Calculated properties

| Compound | Symmetry | System | Theory | Remark | Negative pressure −P at an average linear strain of 4% [GPa] |
|---|---|---|---|---|---|
| LiNbO3 (lithium niobate) | R3c | isotypic with LiNbO3, isotropic tensile stress state | DFT-PBEsol | past the first instability in r2SCAN | 8.36 |